Computed values

* orthorhombic Hf₄Zr₃Sn (space group Pmm2), -1.5% uniaxial strain along [010], other dimensions held: MACE-MPA-0 (machine-learned potential) energy difference ΔE with respect to the unstrained lattice 2.877 meV/atom, uniaxial stress (+ tensile, − compressive) -2.813 GPa
* trigonal HfZrSnSe₆ (space group P3m1): DFT-PBE formation energy -0.74 eV atom⁻¹